Calculations on BaZnP₁₄ (#62) with r2SCAN meta-GGA yield a quadrupole coupling size (Zn) of 8.45 MHz and a highest NQR line (Zn) of 2.52 MHz.
With r2SCAN meta-GGA, we obtain for Mg₆Ag₅ (#71) a unscreened plasma energy of free electrons of 6.59 eV, a least unscreened plasma energy over polarisations of 5.99 eV, a lowest plasmon of 8.37 eV, a plasmonic quality −ε1/ε2 at 633 nm of 1.3, a sunlight absorbed by an opaque piece of 17 % and a daylight through a 10 nm film of 29 %.
With r2SCAN+rVV10 shifted to the HSE06 gap, we obtain for NaMgAuTe2 (P2/c) a refractive index at long wavelengths of 2.64, an electronic permittivity of 6.95, a refractive index at 589 nm of 2.95, a birefringence at long wavelengths of 0.293, a birefringence at 589 nm of 0.376 and an onset of direct absorption at 1 per μm of 2.51 eV.
Calculations on Cr₂Rh₅Ir (#38) with r2SCAN meta-GGA yield a shear modulus of 118 GPa, a Young's modulus of 305 GPa, a Poisson ratio of 0.29, a density of 12.4 g/cm³, a hydrostatic bulk modulus of 243 GPa and a universal anisotropy index of 0.43.
Calculations on thallium(I) trithiocarbonate (#15) with r2SCAN+rVV10 yield a bulk over shear modulus of 2.45, a longitudinal sound speed of 2.28 km/s, a transverse sound speed of 1.17 km/s, a mean sound speed of 1.31 km/s, a Debye temperature of 136 K and a minimum lattice thermal conductivity of 0.31 W/(m K).
With r2SCAN+rVV10, we obtain for Nb2NiTe2Se4 (C2/m) a nearest neighbours (Ni–Se) of 2.30 Å, a nearest neighbours (Ni–Te) of 2.51 Å and a nearest neighbours (Nb–Se) of 2.61 Å.
With r2SCAN+U, we obtain for Na2CoO3 (C2/m) an electron effective mass of 2.50 m_e.
Calculations on TiTa₃Ge₂C₂ (#156) with r2SCAN meta-GGA yield a states at the Fermi level per eV per atom of its element (Ti 3d) of 0.94, a states at the Fermi level per eV per atom of its element (Ta 5d) of 0.57, a states at the Fermi level per eV per atom of its element (Ge 4s) of 0.026, a states at the Fermi level per eV per atom of its element (Ge 4p) of 0.30 and a states at the Fermi level per eV per atom of its element (C 2p) of 0.078.
Calculations on Sr2YUS6 (P21/c) with r2SCAN+rVV10 yield an electron mass (along c) of 2.9 m_e and an electron mass (along b) of 3.0 m_e.
Calculations on Sc4RuAl3 (P4/mmm) with r2SCAN meta-GGA yield an interband ε2 (0.5 eV) of 18, an interband ε2 (0.75 eV) of 13, an interband ε2 (1 eV) of 19, an interband ε2 (1.25 eV) of 24, an interband ε2 (1.5 eV) of 32 and an interband ε2 (2 eV) of 27.
With r2SCAN+rVV10, we obtain for Hf₂SbSe₂ (#166) a resistivity times mean free path along worst axis of 345 ×10⁻¹⁶ Ω m².
With r2SCAN+rVV10, we obtain for Th3P4-type La₃Se₄ a shear modulus of 27.6 GPa, a Young's modulus of 73.5 GPa, a Poisson ratio of 0.33, a density of 6.55 g/cm³, a hydrostatic bulk modulus of 72.4 GPa and a universal anisotropy index of 0.01.
With r2SCAN+rVV10, we obtain for C₆H₁₃NO₄ (#13) an electron density of states mass of 2.8 m_e, an effective density of conduction states at 300 K of 1.2e+20 per cm³, a distance to the next conduction band of 0.00 eV, a hole mass of 4.0 m_e, a hole density of states mass of 6.3 m_e and an effective density of valence states at 300 K of 3.9e+20 per cm³.
With r2SCAN+U, we obtain for CeMo₂SbO₉ (#15) an other spins edge below the valence band top of 2.29 eV and an other spins edge above the conduction band bottom of 0.05 eV.
With r2SCAN+rVV10, we obtain for RbBaPS4 (Pnma) a distance to the next valence band of 0.00 eV.
With r2SCAN meta-GGA, we obtain for HfNi₂Cu (#139) a resistivity times mean free path along worst axis of 14.2 ×10⁻¹⁶ Ω m².